First-principles data

Within GGA-PBE, Ga3As2Bi (Cm) is found to have a lattice constant a of 21.97 Å, a lattice constant b of 4.232 Å, a cell length c of 7.356 Å and a conventional unit cell angle β of 109.4 degrees. Within DFT-LDA, a film, in (110) orientation, of mercury selenide (HgSe) (about 9 Å thick, with Te for the outermost Se) is found to have a calculated E_gap of 0.49 eV.